Within r²SCAN shifted to the HSE06 gap, Mo2SmTlO8 (Pbcn) (remark: 4f levels left out) is found to have a lowest photon energy with direct absorption coefficient α_dir ≥ 1 μm⁻¹ of 4.53 eV, a calculated absorption edge offset above Eg of 0.20 eV, a lowest photon energy with direct absorption coefficient α_dir ≥ 10 μm⁻¹ of 4.60 eV, an α_dir(589 nm) of 0.00 per μm and an ideal solar cell efficiency for a 0.5 μm thick absorber with direct absorption only of 0.0 %. Within r2SCAN meta-GGA, CaNaHCl2 (P4/nmm) is found to have a density-of-states mass of conduction electrons of 1.6 m_e, an effective DOS Nc (T = 300 K) of 5.1e+19 per cm³, an energy separation between the two lowest conduction bands of 0.80 eV, a hole effective mass mp* of 6.4 m_e, an effective hole mass for density of states calculations of 7.2 m_e and an effective density of states in the valence band at 300 K of 4.8e+20 per cm³. Within r²SCAN+rVV10, ScBiBr6 (C2) is found to have an electric field gradient (EFG) Vzz at bismuth nuclei of 1.03 ×10²¹ V/m², an asymmetry parameter of the electric field gradient at Bi of 0.72, a Bi NQCC (absolute value) of 10.5 MHz, a highest ν_NQR(Bi) of 1.67 MHz, an electric field gradient (EFG) Vzz at scandium nuclei of -0.22 ×10²¹ V/m² and an asymmetry parameter of the electric field gradient at Sc of 0.68. Within r2SCAN meta-GGA, IrTcCaSi2 (I-4m2) is found to have a mean interband ε″ (800–2500 nm) of 27. GaIn6Mg2 (C2/m) was studied in r2SCAN meta-GGA, where its average net Bader charge per Mg atom equals 1.45 e, its average net Bader charge per In atom equals -0.38 e and its average net Bader charge per Ga atom equals -0.63 e. Within r2SCAN meta-GGA, CoFeGe4 (I4/mcm) is found to have a σ_abs/V for a small spherical nanoparticle in water at λ = 400–700 nm of 9.4 μm²/μm³ and a σ_abs/V for a small spherical nanoparticle in water at λ = 700–1350 nm of 2.9 μm²/μm³. YbLiSe2 (P6_3/mmc) was studied in HSE06 hybrid DFT, where its size of the largest magnetic moment inside any ytterbium atomic sphere equals 0.95 Bohr magnetons. Within r²SCAN+U, NpGaK2Cl6 (R3) is found to have an average net Bader charge per K atom of 0.88 e, an average net Bader charge per Ga atom of 0.77 e, an average net Bader charge per Np atom of 2.10 e and an average net Bader charge per Cl atom of -0.77 e. AgRb5PoO2 (P4/mmm) was studied in r²SCAN shifted to the HSE06 gap with spin–orbit coupling, where its calculated absorption edge offset above Eg equals 0.19 eV, its lowest photon energy with direct absorption coefficient α_dir ≥ 10 μm⁻¹ equals 2.91 eV, its α_dir(589 nm) equals 0.00 per μm and its ideal solar cell efficiency for a 0.5 μm thick absorber with direct absorption only equals 13.9 %. Within r2SCAN meta-GGA, hafnium indium carbide MAX phase is found to have an avg. Bader vol. (Hf) of 14.2 Å^3, an avg. Bader vol. (In) of 27.6 Å^3 and an avg. Bader vol. (C) of 14.2 Å^3. C10H11BrN3O3Re (P-1) was studied in r²SCAN+rVV10 shifted to the HSE06 gap, where its long-wavelength refractive index equals 1.86, its high-frequency dielectric constant ε∞ equals 3.45, its refractive index at a wavelength of 589 nm equals 1.91, its long-wavelength birefringence equals 0.126, its birefringence at 589 nm equals 0.144 and its Abbe number equals 21. Within r2SCAN meta-GGA, Ga2PdRh (C2/m) is found to have an E_f of -0.6 eV per atom.